DFT results

Ru2FePb (Fm-3m), (110) surface, 6.6 Å film | GGA-PBEsol | DOS within ~0.2 eV of E<sub>F</sub>: 1.198 states/eV per atom | spin polarization near the Fermi level: 6.36 % | largest local spin magnetic moment μ<sub>spin</sub>: 3.013 Bohr magnetons
ordered InSe<sub>0.875</sub>S<sub>0.125</sub> (No. 6), cadmium-on-indium substitution (site 4 of 8), 12.5% Cd-doped | r2SCAN+D3(BJ) | calculated widest band gap in the vicinity of the Fermi level: 0.520 eV | calculated gap between the highest occupied and lowest unoccupied levels: 0.000 eV
CuPt-ordered Ga2AsSb (R3m), (11-20) surface, 6.3 Å film | GGA-PBEsol (remark: doubtful: the gap is so narrow that the bands may be crossed or inverted) | calculated minimum direct band gap: 0.405 eV [expt.: bulk GaAs0.5Sb0.5 (alloy, F-43m): band gap 0.81 eV]
(010)-oriented ordered In<sub>0.5</sub>Ga<sub>0.5</sub>N surface (No. 26), d<sub>slab</sub> = 17.7 Å | DFT-LDA | E<sub>vac</sub> − E<sub>VBM</sub>: 5.47 eV
InAlN2 (Cm), C substituting for N (site 4 of 6), 1 in 18 | GGA-PBEsol | total magnetization of the cell: 1 Bohr magnetons | largest local spin magnetic moment μ<sub>spin</sub>: 0.297 Bohr magnetons
Al<sub>2</sub>Ga<sub>4</sub>P<sub>3</sub>Sb<sub>2</sub>As (No. 8) | HSE06@PBE | calculated VBM–CBM gap: 1.05 eV
cubic SrF2 (Fm-3m), (311) surface, 10.6 Å film | PW91 | E<sub>vac</sub> − E<sub>VBM</sub>: 6.99 eV [expt.: SrF2 (Fm-3m): ionisation energy 10.96 eV (printed as work function, counted from valence band top)]
(100)-oriented alpha-PbO2-type germanium dioxide surface, d<sub>slab</sub> = 4.3 Å | HSE06@PBE | E<sub>vac</sub> − E<sub>VBM</sub>: 9.47 eV
hexagonal lanthanum oxysulfide (No. 164) | r²SCAN | calculated minimum direct band gap: 3.592 eV
Co<sub>4</sub>ZrCaSi<sub>4</sub> (No. 12), neutral silicon-on-cobalt antisite (site 1 of 2), relative to the pure elements, supercell of 30 atoms | PET-OMat-S (machine-learned potential) | defect formation enthalpy ΔH<sub>f</sub>: 1.34 eV
Al<sub>2</sub>Ag<sub>2</sub>SeS<sub>3</sub> (No. 5) | MACE-MPA-0 (machine-learned potential) | speed of sound (shear waves, polycrystal): 2.043 km s⁻¹ | θ<sub>D</sub> from the mean sound velocity: 242.0 K
(100)-oriented WTiO<sub>5</sub> surface (No. 31), d<sub>slab</sub> = 3.8 Å | WC | E<sub>vac</sub> − E<sub>VBM</sub>: 6.86 eV
GaSb (gallium antimonide), (110) slab, d<sub>slab</sub> = 10.8 Å | GGA-PBEsol | E<sub>vac</sub> − E<sub>VBM</sub>: 4.51 eV [expt.: ionisation energy 4.76 eV (single crystal, (110) face, photoelectric threshold)]
AlAs (aluminum arsenide) | HSEsol | calculated VBM–CBM gap: 2.04 eV [expt.: band gap 2.16 eV (cubic, indirect)]
SnPb<sub>2</sub>HgS<sub>4</sub> (No. 10) | GGA-PBEsol | cell volume per atom: 23.7 Å3/atom
YCoGa5 (P4/mmm), Sr substituting for Y, 1 in 4 | GGA-PBEsol (remark: doubtful: it includes the strain energy of another functional's geometry) | substitution energy E<sub>sub</sub>: 1.44 eV
(010)-oriented In<sub>2</sub>Cu surface (No. 12), d<sub>slab</sub> = 8.9 Å | GGA-PBE (remark: doubtful) | DOS within ~0.2 eV of E<sub>F</sub>: 0.430 states/eV per atom
ReO3-type tungsten trioxide, neutral tungsten vacancy, 32-atom supercell | GGA-PBE | total magnetization of the cell: 6 Bohr magnetons | largest local spin magnetic moment μ<sub>spin</sub>: 0.800 Bohr magnetons
half-Heusler NiTiSi | GGA-PBE (remark: without LO-TO splitting) | top zone-centre optical mode: 329 cm⁻¹
GaP (P3m1), Hg substituting for Ga, 1 in 18 | DFT-LDA (remark: doubtful) | total magnetization of the cell: 0.000 Bohr magnetons | largest local spin magnetic moment μ<sub>spin</sub>: 0.000 Bohr magnetons
NbS (niobium monosulfide) (No. 164), neutral sulfur vacancy, 36-atom supercell, Nb-rich conditions | r²SCAN | defect formation enthalpy ΔH<sub>f</sub>: 0.83 eV
LiF (lithium fluoride), (001) slab, d<sub>slab</sub> = 9.8 Å | PBE+D3(BJ) | surface energy: 0.68 J m-2 [expt.: LiF (Fm-3m): surface energy 0.34 J/m² (experimental)]
SbI<sub>3</sub>ClF<sub>7</sub> (No. 1) | r2SCAN+D3(BJ)-ATM | ΔH<sub>mix</sub> relative to SbI<sub>3</sub>Cl<sub>8</sub> (P-1) and SbI<sub>3</sub>F<sub>8</sub> (P-1): 20.84 meV atom⁻¹
(100)-oriented Pd<sub>3</sub>Co<sub>4</sub> surface (No. 12), d<sub>slab</sub> = 15.6 Å | optB86b-vdW | DOS within ~0.2 eV of E<sub>F</sub>: 1.043 states/eV per atom | spin polarization near the Fermi level: -71.36 % | largest local spin magnetic moment μ<sub>spin</sub>: 1.881 Bohr magnetons